GLLB-SC gives a 2D form of Al4TeSe2S a CBM effective mass of 0.50 m0.
PBEsol gives Sr2NF (R-3m) a CBM effective mass of 0.31 m0.